{"compound": "Na2TiO2F", "space_group": "C2/m", "method": "r2SCAN+U shifted to the HSE06 gap", "zero-frequency electronic refractive index": 1.78, "ε∞": 3.19, "refractive index n (λ = 589 nm)": 1.86, "long-wavelength birefringence": 0.142, "refractive-index anisotropy at 589 nm": 0.248, "photon energy at which the direct absorption coefficient reaches 1 μm⁻¹ [eV]": 2.51}
{"compound": "Y2W2O9", "space_group": "P-1", "method": "r2SCAN shifted to the HSE06 gap", "zero-frequency electronic refractive index": 2.14, "ε∞": 4.59, "refractive index n (λ = 589 nm)": 2.20, "long-wavelength birefringence": 0.171, "refractive-index anisotropy at 589 nm": 0.197, "Vd": 29}
{"compound": "Cs2Si2Se5", "space_group": "C2/c", "method": "r2SCAN+rVV10 shifted to the HSE06 gap", "zero-frequency electronic refractive index": 2.12, "ε∞": 4.48, "refractive index n (λ = 589 nm)": 2.21, "long-wavelength birefringence": 0.018, "refractive-index anisotropy at 589 nm": 0.023, "Vd": 16}
{"compound": "RbNiInCl6", "space_group": "P312", "method": "r2SCAN+U+rVV10 shifted to the HSE06 gap", "zero-frequency electronic refractive index": 1.70, "ε∞": 2.90, "refractive index n (λ = 589 nm)": 1.73, "long-wavelength birefringence": 0.021, "refractive-index anisotropy at 589 nm": 0.024, "Vd": 38}
{"compound": "Rb2AgPuCl6", "space_group": "I4/m", "method": "r2SCAN+rVV10 shifted to the HSE06 gap", "zero-frequency electronic refractive index": 1.70, "ε∞": 2.89, "refractive index n (λ = 589 nm)": 1.72, "long-wavelength birefringence": 0.012, "refractive-index anisotropy at 589 nm": 0.014, "Vd": 40}
{"compound": "Tl3PbBr5", "space_group": "P4_1", "method": "r2SCAN shifted to the HSE06 gap + spin-orbit coupling", "zero-frequency electronic refractive index": 2.37, "ε∞": 5.63, "refractive index n (λ = 589 nm)": 2.55, "long-wavelength birefringence": 0.020, "refractive-index anisotropy at 589 nm": 0.030, "Vd": 9.2}
{"compound": "MnHP2O7", "space_group": "P2_1/c", "method": "r2SCAN+U shifted to the HSE06 gap", "zero-frequency electronic refractive index": 1.70, "ε∞": 2.90, "refractive index n (λ = 589 nm)": 1.73, "long-wavelength birefringence": 0.110, "refractive-index anisotropy at 589 nm": 0.130, "Vd": 31}
{"compound": "MgV3O(PO4)3", "space_group": "P2_1", "method": "r2SCAN+U shifted to the HSE06 gap", "zero-frequency electronic refractive index": 1.80, "ε∞": 3.23, "refractive index n (λ = 589 nm)": 1.90, "long-wavelength birefringence": 0.091, "refractive-index anisotropy at 589 nm": 0.190, "photon energy at which the direct absorption coefficient reaches 1 μm⁻¹ [eV]": 2.34}
{"compound": "Mn(H2PO4)2·4H2O", "space_group": "P-1", "method": "r2SCAN+U+rVV10 shifted to the HSE06 gap", "zero-frequency electronic refractive index": 1.53, "ε∞": 2.34, "refractive index n (λ = 589 nm)": 1.54, "long-wavelength birefringence": 0.032, "refractive-index anisotropy at 589 nm": 0.033, "Vd": 82}
{"compound": "TlCrWO6", "space_group": "P312", "method": "r2SCAN+U shifted to the HSE06 gap", "zero-frequency electronic refractive index": 2.37, "ε∞": 5.62, "refractive index n (λ = 589 nm)": 2.55, "long-wavelength birefringence": 0.080, "refractive-index anisotropy at 589 nm": 0.096, "photon energy at which the direct absorption coefficient reaches 1 μm⁻¹ [eV]": 2.26}
{"compound": "K7O2IBr2", "space_group": "I4/mmm", "method": "r2SCAN+rVV10 shifted to the HSE06 gap", "zero-frequency electronic refractive index": 1.66, "ε∞": 2.75, "refractive index n (λ = 589 nm)": 1.72, "long-wavelength birefringence": 0.014, "refractive-index anisotropy at 589 nm": 0.007, "photon energy at which the direct absorption coefficient reaches 1 μm⁻¹ [eV]": 2.41}
{"compound": "Pb3(XeF2)11(PF6)6", "space_group": "C2/m", "method": "r2SCAN+rVV10 shifted to the HSE06 gap", "zero-frequency electronic refractive index": 1.63, "ε∞": 2.66, "refractive index n (λ = 589 nm)": 1.66, "long-wavelength birefringence": 0.067, "refractive-index anisotropy at 589 nm": 0.078, "Vd": 28}